First-principles data

[PET-OMat-S (machine-learned potential)] NaPd3 (space group I4/mmm), +3% biaxial strain in the (001) plane, other dimensions held: strain energy = 17.59 meV/atom, mean in-plane stress σ_∥ (positive = tensile) = 5.331 GPa
[PBE+D3(BJ)] Ag1 Li1 Se1 (space group P4/nmm, No. 129), +2% biaxial strain in the (001) plane: strain energy = 4.021 meV/atom, mean in-plane stress σ_∥ (positive = tensile) = 1.651 GPa
[PET-OMat-S (machine-learned potential)] C54 TiSi2 (space group Fddd), +1% biaxial strain in the (001) plane: strain energy = 2.357 meV/atom, mean in-plane stress σ_∥ (positive = tensile) = 2.673 GPa
[PBEsol] In1 O3 Sc1 (space group R32, No. 155), -4.5% biaxial strain in the (0001) plane: strain energy = 53.26 meV/atom, mean in-plane stress σ_∥ (positive = tensile) = -15.62 GPa
[GFN1-xTB (tight binding)] Pb8Se7Te (space group C2/m), -1% biaxial strain in the (100) plane: strain energy = 1.303 meV/atom, mean in-plane stress σ_∥ (positive = tensile) = -0.823 GPa
[PET-OMAD-S (machine-learned potential)] O5 Ta2 (space group Pmmn, No. 59), -1.5% uniaxial strain along [001] (remark: doubtful): strain energy = 7.042 meV/atom, axial stress under uniaxial loading (tensile positive) = -11.09 GPa
[PET-OMat-S+D3(BJ) (machine-learned potential)] Br3 Ti1, sheet, -0.75% biaxial strain in its plane: strain energy = 0.547 meV/atom, mean in-plane 2D stress (positive = tensile) = -0.287 N/m
[PBE] wurtzite ZnSe (space group P6_3mc, No. 186), +1% biaxial strain in the (0001) plane: strain energy = 1.080 meV/atom, mean in-plane stress σ_∥ (positive = tensile) = 1.139 GPa
[GFN1-xTB (tight binding)] Al2PAs (space group R3m), -1.5% uniaxial strain along [1-100]: strain energy = 1.383 meV/atom, axial stress under uniaxial loading (tensile positive) = -1.362 GPa
[PBEsol] ordered AlAs0.5Sb0.5 (space group R3m, No. 160), -4.5% uniaxial strain along [0001], other dimensions held: strain energy = 20.74 meV/atom, axial stress under uniaxial loading (tensile positive) = -5.710 GPa
[PET-MAD-S 1.6 (machine-learned potential)] Ta4WVC6 (space group P3m1), -3.6% biaxial strain in the (0001) plane: strain energy = 38.75 meV/atom, mean in-plane stress σ_∥ (positive = tensile) = -17.58 GPa
[PET-OMAD-S (machine-learned potential)] ordered Sc0.6In0.4N (space group R-3m, No. 166), -1.2% biaxial strain in the (0001) plane: strain energy = 4.723 meV/atom, mean in-plane stress σ_∥ (positive = tensile) = -5.423 GPa
[GFN1-xTB (tight binding)] ordered W0.5Mo0.5Se2 (space group Pmmn, No. 59), -4.5% uniaxial strain along [001], other dimensions held: strain energy = 20.79 meV/atom, axial stress under uniaxial loading (tensile positive) = -8.144 GPa
[PET-MAD-S 1.6 (machine-learned potential)] Zr2InC MAX phase, +1% biaxial strain in the (0001) plane: strain energy = 2.937 meV/atom, mean in-plane stress σ_∥ (positive = tensile) = 2.550 GPa
[PET-MAD-S 1.6 (machine-learned potential)] C1 N1 Ti2 (space group R-3m, No. 166), +0.8% uniaxial strain along [0001]: strain energy = 0.716 meV/atom, axial stress under uniaxial loading (tensile positive) = 2.937 GPa
[rev-vdW-DF2] Se1 Te1 W1 (space group P-6m2, No. 187), +1% biaxial strain in the (0001) plane, other dimensions held: strain energy = 2.615 meV/atom, mean in-plane stress σ_∥ (positive = tensile) = 1.863 GPa